Computed values

With PBE, we obtain for Al$_3$PAs$_2$ in P3m1 (under biaxial strain of +0.5% in the (11$\bar{2}$0) plane) an atomic volume of 22.8 Å³ per atom.
Calculations on MoSnSe$_4$ in P2/m with rev-vdW-DF2 yield an atomic volume of 23.5 Å³ per atom.
With r²SCAN, we obtain for Pt$_3$CoGe$_2$Si$_2$ in Pm an atomic volume of 14.8 Å³ per atom.
With PBEsol, we obtain for Al$_2$Ni$_3$ in P4/mmm (under biaxial strain of +0.75% in the (001) plane) an atomic volume of 11.5 Å³ per atom.